Simulation summary

We ran rVV10 on a freestanding sheet of ordered Zr0.25Ti0.75Se2 [R-3m] (2L) and found that its electronic DOS in a window of about ±0.2 eV centered on the Fermi energy is 0.182 states/eV per atom.
We ran r2SCAN on Fe3Pt2Ni [C2/m] and found that its electronic DOS in a window of about ±0.2 eV centered on the Fermi energy is 0.575 states/eV per atom, its spin polarisation in the vicinity of the Fermi level is -48.19 %, its VRH shear modulus G is 74.44 GPa, its VRH-averaged elastic modulus E is 199.1 GPa, its max. atomic spin moment ms is 3.179 μ_B and its Hill-averaged Poisson ratio is 0.337.
We ran v2-sregTM on ZrTiMo2C4(0 1 0) [C2/m] (7.7 Å slab) and found that its electronic DOS in a window of about ±0.2 eV centered on the Fermi energy is 0.534 states/eV per atom.
We ran optB88-vdW on CuHfP2 [P4/nmm] and found that its electronic DOS in a window of about ±0.2 eV centered on the Fermi energy is 0.307 states/eV per atom.
When NaBa2RuO6(1 1 0) [Fm-3m] (11.6 Å slab) is calculated with r2SCAN+rVV10, the electronic DOS in a window of about ±0.2 eV centered on the Fermi energy is 0.391 states/eV per atom, the spin polarisation in the vicinity of the Fermi level is 99.36 % and the max. atomic spin moment ms is 0.696 μ_B.
We ran PBEsol on WNi8 [I4/mmm] and found that its electronic DOS in a window of about ±0.2 eV centered on the Fermi energy is 1.204 states/eV per atom, its VRH shear modulus G is 102.5 GPa, its VRH-averaged elastic modulus E is 270.0 GPa, its C11 is 416.2 GPa, its C12 is 116.0 GPa and its C13 is 207.2 GPa.
When FeNi2 [P-62m] is calculated with LDA, the electronic DOS in a window of about ±0.2 eV centered on the Fermi energy is 0.910 states/eV per atom, the spin polarisation in the vicinity of the Fermi level is -63.61 % and the max. atomic spin moment ms is 2.793 μ_B.
We ran r2SCAN on HfGe(1 1 0) [Cmcm] (10.4 Å slab) and found that its electronic DOS in a window of about ±0.2 eV centered on the Fermi energy is 0.485 states/eV per atom.
When Pd5Zn4Al [P4/mmm] is calculated with HSE06, the electronic DOS in a window of about ±0.2 eV centered on the Fermi energy is 0.255 states/eV per atom.
When V4InC2As(11-20) [P-6m2] (7.6 Å slab) is calculated with r2SCAN, the electronic DOS in a window of about ±0.2 eV centered on the Fermi energy is 0.787 states/eV per atom.
When a (110) film of SrCaAuAg (about 8 Å thick) is calculated with r2SCAN, the electronic DOS in a window of about ±0.2 eV centered on the Fermi energy is 0.698 states/eV per atom.
We ran r2SCAN on MgY2S3 [I4/mmm] and found that its electronic DOS in a window of about ±0.2 eV centered on the Fermi energy is 0.257 states/eV per atom.